RPBE//r2SCAN+rVV10 gives the reaction AlH3* → AlH3(g) at the added Al atom (originally bonded to 5 F) on α-AlF3(01-12) with one added AlF3 unit (1.92 nm² cell) (remark: not checked against measurements) a desorption energy of the etch product of 1.31 eV.
r2SCAN+rVV10 gives Sc/F co-substituted polar orthorhombic HfO2, Sc at 12.5% of the cation sublattice and F at 6.25% of the anion sublattice (stress-free, one quasi-random Hf28Sc4O60F4 cell) (remark: not checked against measurements) a Hill bulk modulus of 218 GPa and a Hill shear modulus of 114 GPa.
LAK on r2SCAN geometries gives a Zn atom (bonded to 4 O; 3.60 Å from the defect) at interstitial H (charge -1; as H on metal; nearest metals Zn at 1.5 Å, Zn at 1.9 Å, Zn at 2.3 Å, In at 2.7 Å and Zn at 3.3 Å) in amorphous In-Ga-Zn oxide (In:Ga:Zn = 2:1:2) (remark: such values missed their lab check; a learned potential made the glass; usually not the lowest form at this charge; includes a lasting rearrangement of the glass) a quadrupole coupling C_Q of ⁶⁷Zn of -22.8 MHz.
RPBE//rev-vdW-DF2 predicts that IrO* on Ir(111) (remark: the same calculation in rev-vdW-DF2 missed its lab check) has a formation energy (against Ir(s), H2O(g) and H2(g)) of 1.26 eV.
PBEsol ΔSCF on r2SCAN+rVV10 geometries gives a C atom (in C3H6O; bonded to 3 H and C; one of 2 alike) of reacted acetone (turned into C4H9O (with CH3 from the slab, on Si)) on TMS-functionalized α-cristobalite SiO2(101) with 2.4 O-TMS and 2.4 OH per nm² (coverage 0.61 per nm²) (remark: not checked against measurements; one of several forms of this termination; other products may be lower) a core-level C 1s binding-energy shift (relative to C bonded to 3 H and C in gaseous acetone) of -2.00 eV.
PBE0-D3(BJ) on r2SCAN+rVV10 geometries predicts that one NO molecule in CH2-bridged OSG (SiCOH) with CH2 at 25% of the bridging sites (modeled as Si32C16O48H32) (at one cell's bottleneck, in a ring of 7 Si and 7 O atoms, centred 2.4 Å from the nearest atom of the undisturbed glass, closest contact N to O 2.57 Å) (remark: not checked against measurements; the glass is a bond-switching model; the search can miss sites where the gas takes an electron or reacts) has a barrier to permeation (highest point of the easiest path through the glass, relative to the free gas) of 0.34 eV and a barrier to diffusion (highest point of the easiest path through the glass, relative to the lowest site) of 0.58 eV.
r2SCAN+rVV10//rev-vdW-DF2 predicts that the reaction SiF4* → SiF3* + F* on Si-terminated CoSi2(111) (remark: the same calculation in rev-vdW-DF2 missed its lab check) has an activation barrier from the adsorbed reactant of 1.09 eV and an energy of the transition state relative to the gas-phase reactant of 0.85 eV.
B2GP-PLYP-D3(BJ)//ωB97X-D3(BJ) gives the gas-phase DEA pathway of Ir(SiH3)(CO)4 with Ir(CO)4⁻ as the ionic fragment and SiH3 as the neutral fragment (remark: not checked against measurements) a thermochemical threshold energy at 0 K of -0.06 eV.
DD-PBE0 on r2SCAN geometries gives an Cu atom inserted into amorphous As2Se3 (charge 0, mean over cells' lowest sites) (remark: not checked against measurements; a learned potential made the glass; the guest binds to a flaw of the glass in some cells) a solution energy (against a free Cu atom) of -3.13 eV.
PBEsol ΔSCF on r2SCAN+rVV10 geometries predicts that an N atom (in NH2; bonded to 2 H, and to 2 Ru of the surface) of the adsorbed product of the step NH3 → NH2* + H* (NH3 dissociates at a bond to H) on Ru(0001)-p(2×2)-O (θ = 1/4, hcp sites) (coverage 0.99 per nm²) (remark: not checked against measurements; the product may have lower forms) has a core-level N 1s binding-energy shift (relative to N bonded to 3 H in gaseous NH3, after adding the adsorbate-free surface's work function) of -2.11 eV.
HSE06 on r2SCAN geometries gives an O atom (bonded to 3 Ga; 3.13 Å from the defect) at an O vacancy (charge 0; the missing O was bonded to 2 Ga and 1 Zn; nearest metals Zn at 1.6 Å, Ga at 1.6 Å, Ga at 1.6 Å, Ga at 3.1 Å and Ga at 3.3 Å) in amorphous mixed oxide of indium, gallium and zinc in the atomic proportions 1:2:1 (remark: such values missed their lab check; a learned potential made the glass) a quadrupole coupling C_Q of ¹⁷O of 4.84 MHz.
PBE0-D3(BJ) gives the gas-phase reaction SiMe3(OPh) → SiMe3 + OPh a Si-O distance to the leaving ligand in the reactant of 1.671 Å, a total Wiberg-Mayer bond order to the leaving ligand of 0.73, a relaxed force constant of the bond that breaks of 393 N/m, a Bader charge on the leaving ligand in the reactant of -0.84 e and an electronic dissociation energy to unrelaxed fragments of 440 kJ/mol.